Within PBE+D3(BJ), Bi2SbTe3 (space group P3m1) (uniaxial [1-100] strain of +2.4%, laterally clamped) is found to have a strain energy per atom of 4.502 meV per atom and a longitudinal stress in uniaxial tension (+) or compression (−) of 1.789 GPa.
Within EAM (force field), WMo3 (space group P4/mmm) (-0.75% biaxial strain in the (001) plane) is found to have a strain energy per atom of 2.926 meV per atom and a mean in-plane normal stress in the tension-positive convention of -3.978 GPa.
Within PET-MAD-S 1.6 (machine-learned potential), shandite Ni3Sn2S2 (+1% (11-20) biaxial strain) is found to have a strain energy per atom of 1.282 meV per atom and a mean in-plane normal stress in the tension-positive convention of 1.206 GPa.
3C-SiC (space group F-43m) (-1% uniaxial strain along [001]) was studied in PBEsol, where its strain energy per atom equals 1.014 meV per atom and its longitudinal stress in uniaxial tension (+) or compression (−) equals -3.060 GPa.
ordered TiGaSn0.5Ge0.5 (space group P4mm) (uniaxial [110] strain of +1%, laterally clamped) was studied in SevenNet-l3i5 (machine-learned potential), where its strain energy per atom equals 0.570 meV per atom and its longitudinal stress in uniaxial tension (+) or compression (−) equals 0.999 GPa.
GaAs (-3% (001) biaxial strain) was studied in GFN1-xTB (tight binding), where its strain energy per atom equals 12.12 meV per atom and its mean in-plane normal stress in the tension-positive convention equals -2.817 GPa.
BiNiO3 (space group R3c) (+0.5% biaxial strain in the (0001) plane) was studied in PET-OMAD-S (machine-learned potential), where its strain energy per atom equals 0.490 meV per atom and its mean in-plane normal stress in the tension-positive convention equals 1.443 GPa.
Within SevenNet-l3i5+D3(BJ) (machine-learned potential), ordered InSe0.75S0.25 (space group R3m) (-2.4% (0001) biaxial strain) is found to have a strain energy per atom of 9.716 meV per atom and a mean in-plane normal stress in the tension-positive convention of -2.317 GPa.
Within PBE, AgCuHgI4 (space group P222) (+2% (001) biaxial strain) is found to have a strain energy per atom of 1.828 meV per atom and a mean in-plane normal stress in the tension-positive convention of 0.402 GPa.
GeBi2Sb2Te7 (space group P-3m1) (-1% (0001) biaxial strain) was studied in rev-vdW-DF2, where its strain energy per atom equals 1.546 meV per atom and its mean in-plane normal stress in the tension-positive convention equals -0.695 GPa.
Within MACE-MPA-0 (machine-learned potential), LiF (uniaxial strain ε = -0.5% along [001]) is found to have a strain energy per atom of 0.063 meV per atom and a longitudinal stress in uniaxial tension (+) or compression (−) of -0.474 GPa.
Na2SiO3 (space group Cmc2_1) (+2% (010) biaxial strain) was studied in PET-OMAD-S (machine-learned potential), where its strain energy per atom equals 3.560 meV per atom and its mean in-plane normal stress in the tension-positive convention equals 2.106 GPa.
Within PET-MAD-S 1.6 (machine-learned potential), Cu3N (space group Pm-3m) (-2.4% uniaxial strain along [001]) is found to have a strain energy per atom of 6.820 meV per atom and a longitudinal stress in uniaxial tension (+) or compression (−) of -6.937 GPa.
Within r2SCAN, Zr2Ti2NbN5 (space group Immm) (+1.5% (100) biaxial strain) (remark: doubtful) is found to have a strain energy per atom of 7.631 meV per atom.
ThSb2 (space group P4/nmm) (+0.75% biaxial strain in the (110) plane) was studied in PET-OMat-S (machine-learned potential), where its strain energy per atom equals 1.509 meV per atom and its mean in-plane normal stress in the tension-positive convention equals 1.089 GPa.
Within r2SCAN, In2Ga5As7 (space group P1) (+1.2% (100) biaxial strain) is found to have a strain energy per atom of 2.912 meV per atom and a mean in-plane normal stress in the tension-positive convention of 1.622 GPa.